Calculated properties

1. isolated Tc⁰–In⁰ atom pair, lowest electronic state found, relative to the separated-atom limit: scalar-relativistic ωB97M-V (remark: not checked against measurements) interatomic potential at 0.35 Å 8337.0 eV, interatomic potential at 0.4 Å 5714.0 eV, interatomic potential at 0.45 Å 4086.5 eV, interatomic potential at 0.5 Å 3027.6 eV, interatomic potential at 0.6 Å 1735.7 eV, interatomic potential at 0.7 Å 1005.5 eV
2. isolated H⁰–La⁰ atom pair, lowest electronic state found, relative to the separated-atom limit: scalar-relativistic MP2 (remark: not checked against measurements; less sure, as one determinant describes the pair poorly) interatomic potential at 0.1 Å 3817.5 eV, interatomic potential at 0.125 Å 2651.7 eV
3. an isolated pair of neutral Cl and Mo atoms, lowest electronic state found, relative to the separate atoms: scalar-relativistic Hartree-Fock (remark: not checked against measurements) interatomic potential at 1.2 Å 52.06 eV, interatomic potential at 1.3 Å 34.47 eV, interatomic potential at 1.4 Å 22.77 eV, interatomic potential at 1.5 Å 14.65 eV, interatomic potential at 1.6 Å 8.905 eV, interatomic potential at 1.8 Å 2.053 eV
4. an isolated pair of neutral Rh and Au atoms, lowest electronic state found, relative to the separate atoms: scalar-relativistic CCSD(T) (remark: not checked against measurements) interatomic potential at 1.5 Å 28.45 eV, interatomic potential at 1.6 Å 17.63 eV, interatomic potential at 1.8 Å 5.774 eV, interatomic potential at 2 Å 0.716 eV, interatomic potential at 2.2 Å -1.471 eV, interatomic potential at 2.4 Å -2.188 eV